intermetallic ZrCuZn (space group Imma, orthorhombic) (compare: structure) was studied in LDA against the same structure, where its E − E_ref (LDA, ref: lower-energy structure in the trial report) equals 63 meV atom⁻¹.